DFT results

[Boltzmann equation in r2SCAN+rVV10] sphalerite-type CdSe, temperature: 150: direction-averaged lattice contribution to the thermal conductivity at 150 K from Boltzmann transport theory at the r2SCAN level = 18.66 W m-1 K-1, lattice thermal conductivity along the least conductive direction at 150 K (BTE, r2SCAN) = 18.66 W m-1 K-1, max-to-min anisotropy ratio of the phonon thermal conductivity at 150 K from r²SCAN BTE calculations = 1.00, r2SCAN BTE mode-averaged phonon linewidth normalized by frequency at 150 K = 1.06 %